DFT results

When the removal of one surface atom as SiO(g) on initially bare CoSi2(111), ending in a Si-Co-Si trilayer, after adsorbing 12.8 O per nm² (1.10 nm² cell) is calculated with r²SCAN+rVV10 (remark: not checked against measurements; a rebuilt layer, which a real surface needn't reach; an upper bound), the ΔE_removal at the most favorable site found, with any ligands drawn from the surface is 4.94 eV. When an In atom (neighbours O at 2.05, 2.11, 2.13, 2.18 and 2.23 Å; nearest metal Zn at 3.22 Å; 2.33 Å from the defect) at an O vacancy (charge +2; the missing O was bonded to 3 In and 1 Ga; nearest metals In at 2.2 Å, In at 2.3 Å, In at 2.5 Å, Ga at 2.6 Å and Ga at 3.1 Å) in amorphous In-Ga-Zn oxide (In:Ga:Zn = 2:1:3) is calculated with LAK on r²SCAN geometries (remark: such values missed their lab check, which had only other elements; a learned potential made the glass), the ¹¹⁵In quadrupolar coupling constant C_Q is 187 MHz and the electric-field-gradient (EFG) asymmetry η is 0.34. When oxygen interstitial defect in a-In-Ga-O, In/Ga = 1/2 (site mean) is calculated with HSE06 (relaxed in HSE06) (remark: a learned potential made the glass; not checked against measurements; it may sooner change its charge at some sites; a lower hop is often missed), the lowest single-hop barrier (charge -2, the spare oxide ion moves on) is 1.07 eV. When Rh(acac)(cod) + H2O2 → Rh(OOH)(cod) + Hacac (gas phase) (Hacac: acetylacetone (enol), acac: acetylacetonate, cod: 1,5-cyclooctadiene) is calculated with ωB97X-D3(BJ), the new Rh–O bond length in the first product is 1.95 Å, the MBO(Rh–O) for the new bond in the first product is 0.82, the Hirshfeld stockholder charge on the first product's rhodium atom is 0.34 e, the r(H–O) for the bond formed in the second product is 1.01 Å and the Mayer bond order of the second product's new hydrogen–oxygen bond is 0.86.